Simulation summary

transition-state theory on RPBE with r2SCAN+rVV10's prefactor run on a single Ru adatom on Cu(100) (remark: the same calculation in r2SCAN+rVV10 missed its lab check on barriers) finished: adatom hop rate per path along the easy diffusion direction at 25 °C = 0.37 s⁻¹, adatom hop rate per path along the easy diffusion direction at 100 °C = 150 s⁻¹, adatom hop rate per path along the easy diffusion direction at 250 °C = 150000 s⁻¹, adatom hop rate per path along the easy diffusion direction at 400 °C = 6.6e+06 s⁻¹
transition-state theory on RPBE with r2SCAN+rVV10's prefactor run on isolated Cu adatom on Ru(0001) with 25% Au in the top layer (remark: not checked against measurements; the added element's arrangement is assumed) finished: adatom hop rate per path along the easy diffusion direction at 25 °C = 4.6e+06 s⁻¹, adatom hop rate per path along the easy diffusion direction at 100 °C = 6.1e+07 s⁻¹, adatom hop rate per path along the easy diffusion direction at 250 °C = 1.2e+09 s⁻¹, adatom hop rate per path along the easy diffusion direction at 400 °C = 6e+09 s⁻¹
transition-state theory on PBEsol run on a single Rh adatom on Rh(111) with Ta in a quarter of its top layer (remark: not checked against measurements; the added element's arrangement is assumed) finished: adatom hop rate per path along the easy diffusion direction at 25 °C = 470 s⁻¹, adatom hop rate per path along the easy diffusion direction at 100 °C = 42000 s⁻¹, adatom hop rate per path along the easy diffusion direction at 250 °C = 6.9e+06 s⁻¹, adatom hop rate per path along the easy diffusion direction at 400 °C = 1.2e+08 s⁻¹
transition-state theory on RPBE with PBEsol's prefactor run on isolated Cu adatom on W(110) with 25% Mn in the top layer (remark: not checked against measurements; the added element's arrangement is assumed) finished: adatom hop rate per path along the easy diffusion direction at 25 °C = 1e+07 s⁻¹, adatom hop rate per path along the easy diffusion direction at 100 °C = 1.2e+08 s⁻¹, adatom hop rate per path along the easy diffusion direction at 250 °C = 1.9e+09 s⁻¹, adatom hop rate per path along the easy diffusion direction at 400 °C = 8.8e+09 s⁻¹
transition-state theory on r2SCAN+rVV10 run on single Rh adatom on a pseudomorphic monolayer Rh film on Ir(111) (remark: not checked against measurements; the program warned about an electronic state; functionals disagree on its spin; the added element's arrangement is assumed) finished: adatom hop rate per path along the easy diffusion direction at 25 °C = 3.8e+09 s⁻¹, adatom hop rate per path along the easy diffusion direction at 100 °C = 1.3e+10 s⁻¹, adatom hop rate per path along the easy diffusion direction at 250 °C = 5.8e+10 s⁻¹